Calculated properties

[r2SCAN+U] NaFePtO4 (No. 26): r2SCAN+U BTE phonon MFP at 50% thermal conductivity accumulation at 300 K = 36.1 nm, four-phonon contribution to the total scattering rate of heat-carrying phonons at 300 K (BTE, r2SCAN+U) = 6.3 %
[r2SCAN+U] Li3Cr(PO4)2 (No. 12): r2SCAN+U BTE phonon MFP at 50% thermal conductivity accumulation at 300 K = 21.1 nm, four-phonon contribution to the total scattering rate of heat-carrying phonons at 300 K (BTE, r2SCAN+U) = 14.1 %
[r2SCAN+U] MgVO2 (No. 166): r2SCAN+U BTE phonon MFP at 50% thermal conductivity accumulation at 300 K = 29.2 nm, four-phonon contribution to the total scattering rate of heat-carrying phonons at 300 K (BTE, r2SCAN+U) = 11.5 %
[r2SCAN+U] NiV3O8 (No. 1): r2SCAN+U BTE phonon MFP at 50% thermal conductivity accumulation at 300 K = 32.4 nm, four-phonon contribution to the total scattering rate of heat-carrying phonons at 300 K (BTE, r2SCAN+U) = 6.4 %
[r2SCAN+U] Ca3Mo2O7 (No. 9): r2SCAN+U BTE phonon MFP at 50% thermal conductivity accumulation at 300 K = 41.5 nm, four-phonon contribution to the total scattering rate of heat-carrying phonons at 300 K (BTE, r2SCAN+U) = 4.8 %
[r2SCAN+U] LiNiCr(PO4)2 (No. 7): r2SCAN+U BTE phonon MFP at 50% thermal conductivity accumulation at 300 K = 39.3 nm, four-phonon contribution to the total scattering rate of heat-carrying phonons at 300 K (BTE, r2SCAN+U) = 7.1 %
[r2SCAN+U] Ni2Ge3O8 (No. 12): r2SCAN+U BTE phonon MFP at 50% thermal conductivity accumulation at 300 K = 102.5 nm, four-phonon contribution to the total scattering rate of heat-carrying phonons at 300 K (BTE, r2SCAN+U) = 3.0 %
[r2SCAN+U] perovskite CaMnO3 (No. 62): r2SCAN+U BTE phonon MFP at 50% thermal conductivity accumulation at 300 K = 40.5 nm, four-phonon contribution to the total scattering rate of heat-carrying phonons at 300 K (BTE, r2SCAN+U) = 7.0 %
[r2SCAN+U] CaCrTi(PO4)3 (R3c): r2SCAN+U BTE phonon MFP at 50% thermal conductivity accumulation at 300 K = 4.9 nm, four-phonon contribution to the total scattering rate of heat-carrying phonons at 300 K (BTE, r2SCAN+U) = 26.6 %
[r2SCAN+U] Ni6O7 (No. 2): r2SCAN+U BTE phonon MFP at 50% thermal conductivity accumulation at 300 K = 48.3 nm, four-phonon contribution to the total scattering rate of heat-carrying phonons at 300 K (BTE, r2SCAN+U) = 3.2 %, Δκ_lat/κ_lat on full isotopic enrichment of every element (r2SCAN+U, 300 K) = 1.3 %
[r2SCAN+U] CaCo5O10 (No. 2): r2SCAN+U BTE phonon MFP at 50% thermal conductivity accumulation at 300 K = 41.6 nm, four-phonon contribution to the total scattering rate of heat-carrying phonons at 300 K (BTE, r2SCAN+U) = 4.1 %
[r2SCAN+U] Ti3V2O9 (No. 15): r2SCAN+U BTE phonon MFP at 50% thermal conductivity accumulation at 300 K = 44.3 nm, four-phonon contribution to the total scattering rate of heat-carrying phonons at 300 K (BTE, r2SCAN+U) = 6.8 %, κ_lat/α_linear (300 K, r2SCAN+U) = 0.99 MW/m
[r2SCAN+U] Cu2NiO3 (No. 59): r2SCAN+U BTE phonon MFP at 50% thermal conductivity accumulation at 300 K = 107.4 nm, four-phonon contribution to the total scattering rate of heat-carrying phonons at 300 K (BTE, r2SCAN+U) = 6.9 %
[r2SCAN+U] Rb6MnInO6 (P-1): r2SCAN+U BTE phonon MFP at 50% thermal conductivity accumulation at 300 K = 7.3 nm, four-phonon contribution to the total scattering rate of heat-carrying phonons at 300 K (BTE, r2SCAN+U) = 16.2 %
[r2SCAN+U] BaV4O9 (No. 13): r2SCAN+U BTE phonon MFP at 50% thermal conductivity accumulation at 300 K = 21.9 nm, four-phonon contribution to the total scattering rate of heat-carrying phonons at 300 K (BTE, r2SCAN+U) = 8.4 %
[r2SCAN+U] CrHfSbO6 (No. 30): r2SCAN+U BTE phonon MFP at 50% thermal conductivity accumulation at 300 K = 132.1 nm, four-phonon contribution to the total scattering rate of heat-carrying phonons at 300 K (BTE, r2SCAN+U) = 2.1 %
[r2SCAN+U] WMo2O6 (P321): r2SCAN+U BTE phonon MFP at 50% thermal conductivity accumulation at 300 K = 182.1 nm, four-phonon contribution to the total scattering rate of heat-carrying phonons at 300 K (BTE, r2SCAN+U) = 2.2 %
[r2SCAN+U] TiVO3 (No. 161): r2SCAN+U BTE phonon MFP at 50% thermal conductivity accumulation at 300 K = 35.7 nm, four-phonon contribution to the total scattering rate of heat-carrying phonons at 300 K (BTE, r2SCAN+U) = 3.3 %, Δκ_lat/κ_lat on full isotopic enrichment of every element (r2SCAN+U, 300 K) = 0.5 %
[r2SCAN+U] Ti2VO4 (Fdd2): r2SCAN+U BTE phonon MFP at 50% thermal conductivity accumulation at 300 K = 40.4 nm, four-phonon contribution to the total scattering rate of heat-carrying phonons at 300 K (BTE, r2SCAN+U) = 2.8 %
[r2SCAN+U] CaCu3O4 (No. 223): r2SCAN+U BTE phonon MFP at 50% thermal conductivity accumulation at 300 K = 57.9 nm, four-phonon contribution to the total scattering rate of heat-carrying phonons at 300 K (BTE, r2SCAN+U) = 4.0 %, Δκ_lat/κ_lat on full isotopic enrichment of every element (r2SCAN+U, 300 K) = 2.8 %
[r2SCAN+U] monoclinic CuO: r2SCAN+U BTE phonon MFP at 50% thermal conductivity accumulation at 300 K = 70.0 nm, four-phonon contribution to the total scattering rate of heat-carrying phonons at 300 K (BTE, r2SCAN+U) = 7.5 %, Δκ_lat/κ_lat on full isotopic enrichment of every element (r2SCAN+U, 300 K) = 2.8 %
[r2SCAN+U] T′-phase La2CuO4: r2SCAN+U BTE phonon MFP at 50% thermal conductivity accumulation at 300 K = 15.8 nm, four-phonon contribution to the total scattering rate of heat-carrying phonons at 300 K (BTE, r2SCAN+U) = 6.0 %
[r2SCAN+U] Mg4VO5 (I4/m): r2SCAN+U BTE phonon MFP at 50% thermal conductivity accumulation at 300 K = 71.1 nm, four-phonon contribution to the total scattering rate of heat-carrying phonons at 300 K (BTE, r2SCAN+U) = 6.2 %
[r2SCAN+U] MoBO3 (P63/m): r2SCAN+U BTE phonon MFP at 50% thermal conductivity accumulation at 300 K = 73.6 nm, four-phonon contribution to the total scattering rate of heat-carrying phonons at 300 K (BTE, r2SCAN+U) = 12.3 %